Calculated properties

| Crystal | Symmetry | System | Functional | Theoretical bowing constant of the band gap [eV] |
|---|---|---|---|---|
| SnSe0.625Te0.375 | Pnma | random alloy | HSE06 hybrid DFT | 0.09 |
| Cd0.75Zn0.25GeP2 | I-42d | disordered solid solution | HSE06 hybrid DFT | 0.44 |